hydroxylated hexagonal La2O3(0001), with 10.0 OH per nm², reaction OH* + NH3 → NH2* + H2O (surface group's replacement), 1.20 nm² cell; r²SCAN+rVV10 (remark: the saddle covers only a later part of the step); La-N distance at the transition state (a bond that the reaction forms) 2.49 Å; H-O distance at the transition state (a bond that the reaction forms, shorter of two) 0.96 Å; H-O distance at the transition state (a bond that the reaction forms, longer of two) 1.14 Å; N-H distance at the transition state (a bond that the reaction breaks) 3.36 Å; O-H distance at the transition state (a bond that the reaction breaks) 1.30 Å; La-O distance at the transition state (a bond that the reaction breaks, shorter of two) 2.64 Å